{"compound": "lanthanum monoxide", "space_group": "#217", "method": "r2SCAN+D3(BJ)-ATM", "ΔHf [eV per atom]": -3.0}
{"compound": "zinc silicate", "space_group": "#122", "lab value": "Zn2SiO4 (R-3): formation enthalpy -1636.7 kJ/mol (298 K)", "method": "r2SCAN meta-GGA", "ΔHf [eV per atom]": -2.3}
{"compound": "ZrTa2C3", "space_group": "I4/mmm", "method": "r2SCAN meta-GGA", "ΔHf [eV per atom]": -0.8}
{"compound": "Zn₃Pt₃Sc₂Zr", "space_group": "#38", "method": "r2SCAN meta-GGA", "ΔHf [eV per atom]": -1.0}
{"compound": "CuAu₂Ta", "space_group": "#99", "method": "MS-PBEl", "remark": "doubtful: it includes the strain energy of another functional's geometry", "ΔHf [eV per atom]": 0.0}
{"compound": "NbRbAsO₅Cl", "space_group": "#129", "method": "HSE06 hybrid DFT", "ΔHf [eV per atom]": -2.0}
{"compound": "In₄Ni₂MgCa", "space_group": "#38", "method": "r2SCAN+rVV10", "remark": "doubtful: it includes the strain energy of another functional's geometry", "ΔHf [eV per atom]": -0.3}
{"compound": "La2Pd6Al", "space_group": "R-3m", "method": "r2SCAN-L", "remark": "doubtful: it includes the strain energy of another functional's geometry", "ΔHf [eV per atom]": -0.9}
{"compound": "LaMg₈", "space_group": "#139", "method": "r2SCAN+SOC", "remark": "doubtful: it includes the strain energy of another functional's geometry", "ΔHf [eV per atom]": 0.0}
{"compound": "Zn₂AgPd₈", "space_group": "#12", "method": "PET-OMAD-S (machine-learned potential)", "ΔHf [eV per atom]": -0.2}
{"compound": "PbSn₃SSe₂Te", "space_group": "#139", "method": "HSE06 hybrid DFT", "remark": "doubtful: it includes the strain energy of another functional's geometry", "ΔHf [eV per atom]": -0.4}
{"compound": "Ag₄TeSeS₄", "space_group": "#8", "method": "WC", "remark": "doubtful: it includes the strain energy of another functional's geometry", "ΔHf [eV per atom]": 0.0}
{"compound": "GaCoTaLi", "space_group": "#216", "method": "r2SCAN+rVV10", "ΔHf [eV per atom]": -0.3}
{"compound": "TaHf₂Se₆", "space_group": "#12", "method": "r2SCAN+D3(BJ)", "ΔHf [eV per atom]": -1.3}
{"compound": "Ti2PtCuAl2", "space_group": "P-6m2", "method": "PET-OMAD-S (machine-learned potential)", "ΔHf [eV per atom]": -0.6}
{"compound": "MnTlCs₂Cl₆", "space_group": "#225", "method": "DFT (PBEsol)", "ΔHf [eV per atom]": -1.5}
{"compound": "Ti₂ScLaO₆", "space_group": "#146", "method": "r2SCAN meta-GGA", "ΔHf [eV per atom]": -3.4}
{"compound": "TaSi₇C₈", "space_group": "#160", "method": "PET-OMAD-S (machine-learned potential)", "ΔHf [eV per atom]": -0.2}
{"compound": "W₂MoO₈", "space_group": "#38", "method": "DFT (PBEsol)", "ΔHf [eV per atom]": -2.1}
{"compound": "Zn₂Ti₂InSc₃N₂", "space_group": "#69", "method": "DFT (PBEsol)", "ΔHf [eV per atom]": -0.8}
{"compound": "Hf₂ZrSe", "space_group": "#63", "method": "DFT-LDA", "remark": "doubtful: it includes the strain energy of another functional's geometry", "ΔHf [eV per atom]": -0.7}
{"compound": "magnesium germanide", "space_group": "#189", "lab value": "Mg2Ge (Fm-3m): formation enthalpy -115 kJ/mol (298 K, derived from thermodynamic data)", "method": "rVV10", "remark": "doubtful: it includes the strain energy of another functional's geometry", "ΔHf [eV per atom]": -0.2}
{"compound": "Hf₂AgLiSc₂Se₈", "space_group": "#44", "method": "HSE06 hybrid DFT", "ΔHf [eV per atom]": -1.6}
{"compound": "CoZrSi", "space_group": "#62", "method": "r2SCAN meta-GGA", "ΔHf [eV per atom]": -0.8}
{"compound": "ordered Hf₀.₇₅Ti₀.₂₅Bi", "space_group": "#59", "method": "HSE06+D3(BJ)", "remark": "doubtful: it includes the strain energy of another functional's geometry", "ΔHf [eV per atom]": -0.2}
{"compound": "TiZrHf₂N₄", "space_group": "#156", "method": "rev-vdW-DF2", "remark": "doubtful: it includes the strain energy of another functional's geometry", "ΔHf [eV per atom]": -2.0}
{"compound": "ordered Mg₀.₂₅Zn₀.₇₅O", "space_group": "#47", "method": "DFT (PBEsol)", "ΔHf [eV per atom]": -1.7}
{"compound": "Sn₄NiPd₂", "space_group": "#166", "method": "MACE-MPA-0 (machine-learned potential)", "ΔHf [eV per atom]": -0.4}
{"compound": "LaCaAsSe", "space_group": "#160", "method": "r2SCAN+SOC", "remark": "doubtful: it includes the strain energy of another functional's geometry", "ΔHf [eV per atom]": -2.0}
{"compound": "Zn2Ge2Sb3P", "space_group": "C2", "method": "HSE06 hybrid DFT", "ΔHf [eV per atom]": -0.1}
{"compound": "IrBaCsH₆", "space_group": "#216", "method": "MACE-MPA-0 (machine-learned potential)", "ΔHf [eV per atom]": -0.5}
{"compound": "Lu₂YLaO₆", "space_group": "#31", "method": "MACE-MPA-0 (machine-learned potential)", "ΔHf [eV per atom]": -3.7}